First-principles data

Task: estimate the r²SCAN result for CsH2P in Cmcm, No. 63.
Answer: crystallographic density D_x 3.06 g/cc, E_hull (compound itself excluded from the hull) -48 meV atom⁻¹ and cohesion energy 2.56 eV atom⁻¹

Q: What does r²SCAN give for CaN2Zr in R-3m, No. 166?
A: The crystallographic density D_x is 4.98 g/cc and the cohesion energy is 6.10 eV atom⁻¹.

Task: estimate the r2SCAN+U result for graftonite Fe3(PO4)2 in P21/c (remark: the magnetic order is undecided).
Answer: maximum on-site magnetic moment 3.41 μB, magnetization 0.31 T and FM stabilisation energy against the most favourable competing order -5 meV per magnetic atom

Q: What does r²SCAN give for CaNiO3 in Pnma, No. 62?
A: The crystallographic density D_x is 4.85 g/cc and the cohesion energy is 4.88 eV atom⁻¹.

Task: estimate the HSE result for LiMoO2 in P-1, No. 2.
Answer: formation enthalpy -2.0 eV atom⁻¹

Task: estimate the r²SCAN result for Fe5N4 in R3m, No. 160.
Answer: theoretical direct band gap 0.49 eV

Q: What does HSE give for P2S7Sn3 in R3, No. 146?
A: The theoretical direct band gap is 2.03 eV.

Q: What does r2SCAN+rVV10 give for Na5Ti3O8 in R-3m (remark: the magnetic order is undecided)?
A: The maximum on-site magnetic moment is 0.23 μB, the magnetization is 0.00 T, the absolute value of the spin polarization at E_F is 0.0 % and the FM stabilisation energy against the most favourable competing order is 0.0 meV per magnetic atom.

Task: estimate the r²SCAN result for Cu2HfLi2S4 in R-3m, No. 166.
Answer: crystallographic density D_x 4.89 g/cc, E_hull (compound itself excluded from the hull) 102 meV atom⁻¹, cohesion energy 4.37 eV atom⁻¹ and density of states at the Fermi energy 0.29 per eV per atom

Task: estimate the r²SCAN result for Cl3Li5O in P4/mmm, No. 123.
Answer: magnetization M 0.0 μB/atom

Task: estimate the r²SCAN result for K2Cu2TeO6 in C2/m.
Answer: formation enthalpy -1.3 eV atom⁻¹

Task: estimate the r²SCAN result for BaCsFe4P4 in P4/mmm, No. 123.
Answer: magnetization M 0.0 μB/atom

Q: What does r²SCAN give for Bi2BrLuO4 in P4/mmm, No. 123?
A: The theoretical band gap E_g is 1.9 eV.

Q: What does GGA-PBEsol give for BiPt3Se5 in P31c?
A: The volume per atom is 21 Å³ per atom.

Task: estimate the r2SCAN+rVV10 result for NaMn2AsTe in I41md.
Answer: magnetization M 0.0 μB/atom

Task: estimate the r²SCAN result for B6Gd2Ni3 in Cmmm, No. 65.
Answer: magnetization M 1.3 μB/atom